Calculated properties

formula  theory  remark  result
gas-phase reaction MoCl5(NCO) → MoCl5 + NCO  ωB97M(2)//PBE0-D3(BJ)  not checked against measurements  bond dissociation energy at 298 K (as an enthalpy) 169.5 kJ/mol
the gas-phase reaction AlH2(SiH3) → AlH(SiH3) + H  PBE0-D3(BJ)  not checked against measurements  bond dissociation energy at 298 K (as an enthalpy) 324.6 kJ/mol; reaction entropy at a temperature of 298 K and a pressure of 1 bar 108 J/(mol K)
gas-phase reaction Pt(allyl)2 → Pt(allyl) + allyl  ωB97M(2)//PBE0-D3(BJ)  not checked against measurements  bond dissociation energy at 298 K (as an enthalpy) 420.8 kJ/mol
gas-phase reaction Bi(SH)3 → Bi(SH)2 + SH  PBE0-D3(BJ)  not checked against measurements  bond dissociation energy at 298 K (as an enthalpy) 226.6 kJ/mol; reaction entropy at a temperature of 298 K and a pressure of 1 bar 145 J/(mol K)
the gas-phase reaction Zn(NEt2)2 → Zn(NEt2) + NEt2  PBE0-D3(BJ)  not checked against measurements  bond dissociation energy at 298 K (as an enthalpy) 288.4 kJ/mol; reaction entropy at a temperature of 298 K and a pressure of 1 bar 200 J/(mol K)
gas-phase reaction AlBr3(OH2) → AlBr3 + H2O  ωB97M(2)//PBE0-D3(BJ)  this method missed its lab check  bond dissociation energy at 298 K (as an enthalpy) 104.6 kJ/mol
the gas-phase reaction ZnH(OSiMe3) → ZnH + OSiMe3  r²SCAN-D4//PBE0-D3(BJ)  not checked against measurements  bond dissociation energy at 298 K (as an enthalpy) 428.6 kJ/mol
the gas-phase reaction La(NEtMe)3 → La(NEtMe)2 + NEtMe  CCSD(T)//PBE0-D3(BJ)  not checked against measurements  bond dissociation energy at 298 K (as an enthalpy) 332.9 kJ/mol
the gas-phase reaction Hf(allyl)(NMe2)3 → Hf(NMe2)3 + allyl  CCSD(T)//PBE0-D3(BJ)  not checked against measurements; the program warned about an electronic state  bond dissociation energy at 298 K (as an enthalpy) 287.5 kJ/mol
gas-phase reaction BH3(NH2Me) → BH3 + MeNH2  r²SCAN-D4//PBE0-D3(BJ)  this method missed its lab check  bond dissociation energy at 298 K (as an enthalpy) 149.5 kJ/mol
gas-phase reaction Ti(NMe2)3(SH) → Ti(NMe2)3 + SH  CCSD(T)//PBE0-D3(BJ)  not checked against measurements  bond dissociation energy at 298 K (as an enthalpy) 369.4 kJ/mol
gas-phase reaction SiMe3(OSiH3) → SiMe3 + OSiH3  CCSD(T)//PBE0-D3(BJ)  not checked against measurements  bond dissociation energy at 298 K (as an enthalpy) 574.6 kJ/mol